With RPBE, we obtain for Al4Pt in Ccce, #68 an electronic density of states near the Fermi level (within about 0.2 eV) of 0.382 states/eV per atom.

Calculations on LaNiSnH2 in P63/mmc with DFT-r2SCAN yield an electronic density of states near the Fermi level (within about 0.2 eV) of 0.330 states/eV per atom.

Calculations on a sheet of MnFeTe2 (+2% uniaxial strain in its plane, at right angles to a shortest lattice vector) with DFT-PBE yield an electronic density of states near the Fermi level (within about 0.2 eV) of 0.598 states/eV per atom, a spin polarization near E_F of 50.83 % and a maximum spin magnetic moment on a single atom of 2.008 μB.

Calculations on delta-niobium nitride with PBE+SOC yield an electronic density of states near the Fermi level (within about 0.2 eV) of 0.503 states/eV per atom.